Calculated properties

With ωB97M-V/C-PCM//B3LYP-D4, we obtain for Si–C bond cleavage in the SiC or SiCO cluster model SiF3-CH2CH2SiH3 by HF2⁻ in aqueous solution (1 M etchant, 3 more waters treated explicitly, associative channel) (remark: this method missed its lab check; B3LYP-D4 and ωB97M-V disagree, so the saddle may be misplaced) an activation free energy at 25 °C (largest rise from the reactants or any earlier minimum) of 111.9 kJ/mol and a decadic logarithm of the Eyring–Polanyi rate per bond in s⁻¹ at 25 °C with etchant at 1 mol dm⁻³ of -6.8.